First-principles data

## reaction of HF with SiH(GeH3)2–OH (model compound for SiGe) that cleaves the Si–O linkage in aqueous solution, microsolvated by 3 extra waters, 1 mol/L etchant, associative route
LC-ωPBE-D3(BJ)/SMD//B3LYP-D4 results
remark: this method missed its lab check; the change with temperature is unreliable
common logarithm of the transition-state theory (TST) rate per bond per second in 1 molar etchant at 80 °C: 2.5

## Ge–O rupture in Ge(GeH3)(OH)2–OGeH3 by HF2⁻ in aqueous medium (cluster model, native GeOx), microsolvated by 3 extra waters, 1 mol/L etchant, associative route
r2SCAN-D4/SMD//B3LYP-D4 results
remark: this method missed its lab check; the change with temperature is unreliable
common logarithm of the transition-state theory (TST) rate per bond per second in 1 molar etchant at 80 °C: 6.2

## acid hydrolysis of the Si–O bond in the SiO2 cluster model SiF3-OSi(OH)3 by aqueous H3O⁺, microsolvated by 6 extra waters, 1 mol/L etchant, associative route
r2SCAN-D4/SMD//B3LYP-D4 results
remark: this method missed its lab check; the change with temperature is unreliable; probably too high, as the hydronium must stay beside the bond
common logarithm of the transition-state theory (TST) rate per bond per second in 1 molar etchant at 80 °C: 5.6
common logarithm of the transition-state theory (TST) rate per bond per second in 1 molar etchant at 160 °C: 4.9

## Ga(OH)2(H2O)-NHGa(OH)2(H2O) + H2O2(aq) Ga-N bond-cleavage step without O-O scission, on a cluster model of GaN, explicit solvation by 3 further H2O, 1 mol dm⁻³ etchant, mechanism in which the metal first coordinates the new ligand
r2SCAN-D4/SMD//B3LYP-D4 results
remark: this method missed its lab check; the change with temperature is unreliable; the metal has fewer neighbors than in many solids, so may react far more easily than its film; the metal may hold too few waters; ωB97M-V's barriers on metals are below measured ones; forms with a further bridge, which can be much lower, were left out
common logarithm of the transition-state theory (TST) rate per bond per second in 1 molar etchant at 80 °C: 1.7

## NH2O⁻ etching of the Si–Sb bond of SiH2(OH)–SbH2 in water, a cluster representation of antimony-doped silicon, microsolvated by 3 extra waters, 1 mol/L etchant, associative route
LC-ωPBE-D3(BJ)/SMD//B3LYP-D4 results
remark: this method missed its lab check; the change with temperature is unreliable
common logarithm of the transition-state theory (TST) rate per bond per second in 1 molar etchant at 80 °C: 7.1

## the aqueous cleavage of the Si-Si bond of Si(SiH3)2(OH)-SiH3 (a cluster model of silicon) by water (helped by NH3), 3 further explicit waters, etchant at 1 mol/L, direct path with no adduct
ωB97M-V/C-PCM//B3LYP-D4 results
remark: this method missed its lab check; the change with temperature is unreliable
common logarithm of the transition-state theory (TST) rate per bond per second in 1 molar etchant at 80 °C: 1.6

## reaction in water in which H2O2, acting with HF, oxidizes the Ge–Si bond of GeH3-SiH3 (a molecular model of SiGe), 3 additional explicit water molecules, 1 M preassociated etchant, stepwise oxidation
r2SCAN-D4/SMD//B3LYP-D4 results
remark: this method missed its lab check; the change with temperature is unreliable; ωB97M-V's barriers for Ge and SiGe are far above those from measured etch rates
log10 of the reaction rate per bond in 1/s from the Eyring equation at 80 °C with the preassociated etchant complex at 1 M: -2.5

## acid hydrolysis of the Nb–O bond in the Nb2O5 cluster model NbO(OH)2-ONbO(OH)2 by aqueous H3O⁺, 3 extra explicit H2O, [etchant] = 1 M, hydrolysis pathway
LC-ωPBE-D3(BJ)/SMD//B3LYP-D4 results
remark: this method missed its lab check; the change with temperature is unreliable; the metal has fewer neighbors than in many solids, so may react far more easily than its film; the metal may hold too few waters; ωB97M-V's barriers on metals are below measured ones; forms with a further bridge, which can be much lower, were left out
common logarithm of the transition-state theory (TST) rate per bond per second in 1 molar etchant at 80 °C: 8.8
common logarithm of the transition-state theory (TST) rate per bond per second in 1 molar etchant at 160 °C: 8.6

## the aqueous cleavage of the Si-C bond of Si(OH)3-CH2SiH3 (a cluster model of SiC or SiCO) by HF, 6 further explicit waters, etchant at 1 mol/L, dissociative path
r2SCAN-D4/SMD//B3LYP-D4 results
remark: this method missed its lab check; the change with temperature is unreliable
common logarithm of the transition-state theory (TST) rate per bond per second in 1 molar etchant at 80 °C: -9.2

## bond-breaking attack by aqueous HF, with H3O⁺ present, on the Ti–O bond of the Ti-silicate model cluster Ti(OSiH3)2(OH)–OSiH3, via initial addition of the incoming ligand to the metal, 1 M etchant as a preformed complex, 3 added explicit waters
LC-ωPBE-D3(BJ)/SMD//B3LYP-D4 results
remark: this method missed its lab check; the change with temperature is unreliable; the metal has fewer neighbors than in many solids, so may react far more easily than its film; the metal may hold too few waters; ωB97M-V's barriers on metals are below measured ones; forms with a further bridge, which can be much lower, were left out
log10 of the reaction rate per bond in 1/s from the Eyring equation at 80 °C with the preassociated etchant complex at 1 M: 7.4

## edge-site Si(OH)2-Si bond of a Si10 cluster model of H-terminated Si(100), oxidized in water by a H2O2 + HCl mixture, 3 additional explicit water molecules, 1 M preassociated etchant, stepwise oxidation
ωB97M-V/C-PCM//B3LYP-D4 results
remark: this method missed its lab check; the change with temperature is unreliable
log10 of the reaction rate per bond in 1/s from the Eyring equation at 80 °C with the preassociated etchant complex at 1 M: -3.0

## aqueous oxidation of the Si-H bond of Si-H on the dimer of a nine-atom cage cut from Si(100) and capped with H (a cluster model of silicon) by H2O2 with HCl, 3 additional explicit water molecules, 1 M preassociated etchant, single-step oxidation
LC-ωPBE-D3(BJ)/SMD//B3LYP-D4 results
remark: this method missed its lab check; the change with temperature is unreliable
log10 of the reaction rate per bond in 1/s from the Eyring equation at 80 °C with the preassociated etchant complex at 1 M: -11.4

## the aqueous cleavage of the Ge-Si bond of Ge(SiH3)2(OH)-SiH3 (a cluster model of SiGe) by water (helped by NH3), 3 further explicit waters, etchant at 1 mol/L, associative path
LC-ωPBE-D3(BJ)/SMD//B3LYP-D4 results
remark: this method missed its lab check; the change with temperature is unreliable; ωB97M-V's barriers for Ge and SiGe are far above those from measured etch rates
common logarithm of the transition-state theory (TST) rate per bond per second in 1 molar etchant at 80 °C: -8.0

## Ge-Si bond-breaking step in wet etching of SiGe (modeled by the GeH2(SiH3)-SiH3 cluster) by liquid water, adduct-free direct route in pure H₂O, 2 explicit waters in addition to the reactants
LC-ωPBE-D3(BJ)/SMD//B3LYP-D4 results
remark: this method missed its lab check; the change with temperature is unreliable; ωB97M-V's barriers for Ge and SiGe are far above those from measured etch rates
log₁₀(k_TST/s⁻¹) per bond (pure H₂O, 80 °C): -21.5
log₁₀(k_TST/s⁻¹) per bond (pure H₂O, 160 °C): -16.6

## Ge–Si bond cleavage in GeH(OH)2-SiH3 (a cluster model of SiGe) by NH2O⁻ in aqueous solution, microsolvated by 3 extra waters, 1 mol/L etchant, associative route
ωB97M-V/C-PCM//B3LYP-D4 results
remark: this method missed its lab check; the change with temperature is unreliable; ωB97M-V's barriers for Ge and SiGe are far above those from measured etch rates
common logarithm of the transition-state theory (TST) rate per bond per second in 1 molar etchant at 80 °C: 0.9

## the aqueous cleavage of the Si-H bond of Si(GeH3)3-H (a cluster model of SiGe) by water (helped by H3PO4), 3 further explicit waters, etchant at 1 mol/L, direct path with no adduct
PBE0-D3(BJ)/SMD//B3LYP-D4 results
remark: this method missed its lab check; the change with temperature is unreliable
common logarithm of the transition-state theory (TST) rate per bond per second in 1 molar etchant at 80 °C: -9.5
common logarithm of the transition-state theory (TST) rate per bond per second in 1 molar etchant at 160 °C: -7.3

## acid hydrolysis of the Zr–O bond in the ZrO2 cluster model Zr(OH)3-OZr(OH)3 by aqueous H3O⁺, 6 extra explicit H2O, [etchant] = 1 M, hydrolysis pathway
PBE0-D3(BJ)/SMD//B3LYP-D4 results
remark: this method missed its lab check; the change with temperature is unreliable; the metal has fewer neighbors than in many solids, so may react far more easily than its film; the metal may hold too few waters; ωB97M-V's barriers on metals are below measured ones; forms with a further bridge, which can be much lower, were left out
common logarithm of the transition-state theory (TST) rate per bond per second in 1 molar etchant at 80 °C: 3.0
common logarithm of the transition-state theory (TST) rate per bond per second in 1 molar etchant at 160 °C: 4.8

## aqueous cleavage of the Sn-O bond of Sn(OH)3-OGa(OH)2(H2O) (a cluster model of an oxide of In, Ga, Zn or Sn, such as IGZO or ITO) by acid hydrolysis with H3O⁺, 3 extra explicit H2O, [etchant] = 1 M, hydrolysis pathway
PBE0-D3(BJ)/SMD//B3LYP-D4 results
remark: this method missed its lab check; the change with temperature is unreliable; the metal has fewer neighbors than in many solids, so may react far more easily than its film; the metal may hold too few waters; ωB97M-V's barriers on metals are below measured ones; forms with a further bridge, which can be much lower, were left out
common logarithm of the transition-state theory (TST) rate per bond per second in 1 molar etchant at 80 °C: 6.0
common logarithm of the transition-state theory (TST) rate per bond per second in 1 molar etchant at 160 °C: 7.1

## the aqueous cleavage of the Si-N bond of Si(NH2)3-NH2 (a cluster model of silicon nitride) by acid hydrolysis with H3O⁺, 4 further explicit waters, etchant at 1 mol/L, associative path
LC-ωPBE-D3(BJ)/SMD//B3LYP-D4 results
remark: this method missed its lab check; the change with temperature is unreliable; ωB97M-V's Si-N barriers are far below those from measured etch rates
common logarithm of the transition-state theory (TST) rate per bond per second in 1 molar etchant at 80 °C: 7.0
common logarithm of the transition-state theory (TST) rate per bond per second in 1 molar etchant at 160 °C: 8.5

## oxidation reaction of Si(GeH3)2(OH)-GeH3 (cluster representation of SiGe) at its Si–Ge bond with the aqueous H2O2/F⁻ system, 3 additional explicit water molecules, 1 M preassociated etchant, stepwise oxidation
r2SCAN-D4/SMD//B3LYP-D4 results
remark: this method missed its lab check; the change with temperature is unreliable; ωB97M-V's barriers for Ge and SiGe are far above those from measured etch rates
log10 of the reaction rate per bond in 1/s from the Eyring equation at 80 °C with the preassociated etchant complex at 1 M: 3.5

## aqueous Ge–Ge bond scission in the Ge model cluster GeH2(GeH3)–GeH3 by HF, with 6 extra water molecules treated explicitly, 1 mol L⁻¹ etchant, direct pathway involving no adduct
PBE0-D3(BJ)/SMD//B3LYP-D4 results
remark: this method missed its lab check; the change with temperature is unreliable; ωB97M-V's barriers for Ge and SiGe are far above those from measured etch rates
common logarithm of the transition-state theory (TST) rate per bond per second in 1 molar etchant at 80 °C: -12.6

## Si-N cleavage reaction in the SiN_x wet etch by aqueous HF (model cluster SiF3-NHSiH3), microsolvated by 2 extra waters, 1 mol/L etchant, associative route
LC-ωPBE-D3(BJ)/SMD//B3LYP-D4 results
remark: this method missed its lab check; the change with temperature is unreliable; rough, as its top isn't a saddle; ωB97M-V's Si-N barriers are far below those from measured etch rates
common logarithm of the transition-state theory (TST) rate per bond per second in 1 molar etchant at 80 °C: 5.9

## aqueous-phase H2O2/HCl oxidation of the Si–Si bond in a SiH(OH)2-SiH3 cluster representing silicon, 3 additional explicit water molecules, 1 M preassociated etchant, stepwise oxidation
DLPNO-CCSD(T)/CBS//B3LYP-D4 plus ωB97M-V/SMD solvation results
remark: this method missed its lab check; the change with temperature is unreliable
log10 of the reaction rate per bond in 1/s from the Eyring equation at 80 °C with the preassociated etchant complex at 1 M: -0.7

## SiH(OH)2-NHSiH3 + 2 HF reaction in water (Si–N cleavage, silicon nitride cluster model), explicit solvation by 3 extra waters, 1 molar etchant in preassociated form, associative channel
DLPNO-CCSD(T)/CBS//B3LYP-D4 plus ωB97M-V/SMD solvation results
remark: this method missed its lab check; the change with temperature is unreliable; ωB97M-V's Si-N barriers are far below those from measured etch rates
log10 of the reaction rate per bond in 1/s from the Eyring equation at 80 °C with the preassociated etchant complex at 1 M: 3.4